crystal; system; method; remark; energy of the initial state relative to the neutral site alone and HCl in the gas [eV]; energy of the final state relative to the neutral site alone and HCl in the gas [eV]
intact Si-O bond near the SiO2/Si interface on the (001) face; 0.7 Å into the amorphous SiO2 from interface 1, total charge 0, reaction: among the atoms of Si-O + HCl, a step that breaks Cl-H and forms Si-Cl and O-H; DFT-HSE06; "one path at one site in one model; not checked against measurements"; 0.02; 1.50